At the HSE06 hybrid DFT level, Pt_i in gallium mononitride (GaN) (charge +1, spin 1/2, about C1 symmetry, nucleus: Ga with 4 N at 1.92 to 1.98 Å and 1 Pt at 2.65 Å, 2.65 Å from the atom with the most spin) (remark: the isotropic part lacks core polarization) shows a gallium-69 hyperfine parameter along the principal axis of weakest coupling of -20.6 MHz, a middle principal value of A(⁶⁹Ga) by magnitude of -21.7 MHz and a principal value of A(⁶⁹Ga) with the greatest magnitude of -22.7 MHz.
According to HSE06 hybrid DFT, Mo_Ga in beta-gallium sesquioxide in C2/m (charge +1, spin 1, on the Ga site with 6 O at a mean 2.00 Å, about C1 symmetry, nucleus: Ga with 6 O at 1.92 to 2.13 Å, 3.16 Å from the atom with the most spin) (remark: the isotropic part lacks core polarization) has a gallium-69 hyperfine parameter along the principal axis of weakest coupling of 46.1 MHz, a middle principal value of A(⁶⁹Ga) by magnitude of 46.1 MHz and a principal value of A(⁶⁹Ga) with the greatest magnitude of 49.8 MHz.